Calculated properties

Rh(111) (clean surface), surface Rh atom (bonded to 9 Rh, and to C of the adsorbate; 0.1 Å above the adsorbate-free surface's top heavy atom; one of 2 alike) beside the adsorbed product of the step Ni(CO)4 → Ni(CO)3* + CO*, coverage 1.01 × 10¹⁴ cm⁻²
functional: r2SCAN ΔSCF on r2SCAN+rVV10 geometries
remark: its lab check passed, but had no case like this; the product may have lower forms
core-level Rh 3d5/2 binding energy (from the Fermi level, calibrated to one measured line): 306.91 eV
core-level Rh 3d5/2 binding-energy shift (relative to the substrate's own line): -0.31 eV
initial-state part of the Rh 3d5/2 shift (relative to the substrate's own line): -0.44 eV
final-state (screening) part of the Rh 3d5/2 shift (relative to the substrate's own line): 0.13 eV

(111)-oriented polar orthorhombic HfO₂ (space group Pca2_1) between short-circuited (0001)-oriented ruthenium electrodes, 6 cation planes thick, hcp Ru strained to fit the film, abrupt single-domain model, polarization counted from cubic fluorite, with 1/2 O removed and 1/2 N added for each outermost cation at its top interface, polarized toward the top interface
functional: LDA on r2SCAN+rVV10 geometries
remark: not checked against measurements
shift of the top interface's electron barrier from the stoichiometric interface's: -0.35 eV

GeO₂/Ge(001) interface, O atom (bonded to 1 H at 0.96 Å and 1 Ge at 1.73 Å with an angle of 117°; bonded to the added H; 2.0 Å into the amorphous GeO2 from the interface) at interstitial H (charge -1; 2.6 Å into the amorphous GeO2 from the interface) in a stack
functional: HSE06 ΔSCF
remark: atoms' shifts narrowly missed their lab check; one small model of the interface; atoms move off their sites; the H stays a proton, with its electrons on the stack's own atoms
core-level O 1s binding-energy shift (relative to the mean line inside the amorphous GeO2 without the defect): 0.28 eV

bare, unpassivated (001) surface of the C54 polymorph of TiSi₂, C atom (bonded to H and 2 C, and to Ti of the surface) of intact adsorbed RuCp2, coverage 0.64 × 10¹⁴ cm⁻²
functional: r2SCAN+rVV10
remark: the thin slab distorts; the surface is metastable, as it has a lower form; partly dissociated, with a bond stretched by over 18%; a bond of the surface opens
bond length C-H: 1.08 Å
shortest bond length C-C: 1.43 Å
longest bond length C-C: 1.44 Å
bond length C-Ti (to the surface): 2.36 Å
height above the adsorbate-free surface's top heavy atom: 2.4 Å

gallium vacancy near the interface of an Al₂O₃ layer on the Ga-terminated GaAs(001) surface, 6.1 Å into the GaAs from interface 1, the upper cation-terminated (001) face of GaAs against Al₂O₃, site bonded to 4 As
functional: r2SCAN
remark: one site in one model; one charge is only metastable; the defect moves or rebonds away from this site; not converged with the cell's size; a broken-symmetry spin state; the same calculation in HSE06 missed its lab check
transition level above valence band of GaAs (0/-1): -0.13 eV

C-type Y₂O₃, Al-N pair (Al_Y–N_O), charge 0, spin 1/2, on the Y site with 6 O at a mean 2.28 Å, about C1 symmetry, nucleus: O with 1 Al at 1.85 Å and 3 Y at 2.33 to 2.41 Å, 2.9 Å from the atom with the most spin
functional: HSE06
isotropic ¹⁷O hyperfine coupling a: -5.54 MHz
axial ¹⁷O hyperfine coupling b (A∥ = a + 2b): -3.29 MHz
quadrupole coupling eQVzz/h of ¹⁷O: -1.63 MHz
field-gradient asymmetry η: 0.53
net spin on the atom (in its Voronoi cell): 0.018 electrons
net s spin on the atom (in its PAW sphere): 0.001 electrons

rock-salt MgO, F-vacancy pair (F_O–Vac_Mg), charge +2, spin 3/2, about C2v symmetry, nucleus: O with 5 Mg at 2.06 to 2.08 Å, 3.01 Å from the atom with the most spin, mean of 2 alike
functional: r2SCAN on HSE06 geometries
remark: HSE06, which gave the structure, may spread the hole too far; in a test radical the isotropic part was over 25% off the all-electron value
isotropic ¹⁷O hyperfine coupling a: -9.80 MHz
axial ¹⁷O hyperfine coupling b (A∥ = a + 2b): -8.44 MHz

amorphous Ga-Zn oxide (Ga:Zn = 1:5), 60 Zn atoms, defect-free, quenched sample 7
functional: r2SCAN
remark: such values missed their lab check; a learned potential made the glass
mean size of the quadrupole coupling C_Q of ⁶⁷Zn (over all): 22.0 MHz
mean size of the quadrupole coupling C_Q of ⁶⁷Zn (over the 53 bonded to 4 O): 21.0 MHz
mean size of the quadrupole coupling C_Q of ⁶⁷Zn (over the 5 bonded to 5 O): 21.1 MHz